Simulation summary

HSE06 gives the (11-20) surface of CoCu3In6 (P3m1) (4.5 Å film) a theoretical energy gap of 0.00 eV.
r2SCAN+D3(BJ)-ATM gives the tetragonal Ti$_{6}$C$_{2}$O(001) surface (P4$_{2}$/mnm, no. 136) (9.2 Å film) an E$_{surf}$ of 3.54 J/m2.
PBEsol gives a neutral native gallium interstitial (Ga$_{i}$) in tetragonal In$_{6}$GaBi (P4/mmm, no. 123) (32-atom cell) an average DOS within approximately ±0.4 eV of the Fermi level of 0.454 states/eV per atom.
HSE12s gives the (101) surface of NbCu2 (I4/mmm) (10.5 Å film) a theoretical energy gap of 0.00 eV.
r2SCAN predicts that a sulfur-on-oxygen substitution (S$_{O}$) (site 3 of 3) in monoclinic Ca$_{6}$O$_{5}$F (C2/m, no. 12) (1 in 15) has a cell length a of 5.955 Å, a b-axis length of 10.30 Å, a c-axis lattice parameter of 5.970 Å, a mean dopant-site bond length (CN = 6) of 2.579 Å and a relative change in volume per atom of 3.899 %.
rev-vdW-DF2 predicts that a two-dimensional crystal of monoclinic magnesium metagermanate (P2$_{1}$/m, no. 11) (1 layer) has an energy of cleavage of 0.38 J/m2.
r2SCAN gives a neutral Ru-on-Zr antisite (site 3 of 3) in Zr5Ru6Al (Immm) (24-atom cell) an average displacement of first-nearest-neighbor atoms away from the defect site of 0.022 Å and a maximum atomic displacement in the host lattice of 0.116 Å.
rVV10 gives an antimony-on-tellurium substitution (Sb$_{Te}$) (site 1 of 3) in trigonal Ga$_{4}$Al$_{4}$Te$_{3}$Se$_{5}$ (P3m1, no. 156) (1 in 9) (remark: doubtful) a total spin moment m$_{s}$ of the cell of 0.345 μB and a highest spin magnetic moment among all atomic sites of 0.045 μB.